Computed values

Within r2SCAN+rVV10, ZnEt2 adsorbed on bare 4H-SiC(11-20) (adsorbed without dissociation, 0.93/nm²) (remark: at best metastable, as a reacted form is lower in r2SCAN+rVV10) is found to have a shortest bond from adsorbate Zn to surface Si of 2.57 Å, a shortest bond from adsorbate C to surface Si of 2.01 Å, a shortest bond from adsorbate Zn to surface C of 2.03 Å, a largest change in Zn-C bond length on adsorption of 0.341 Å and a largest change in C-H bond length on adsorption of 0.028 Å.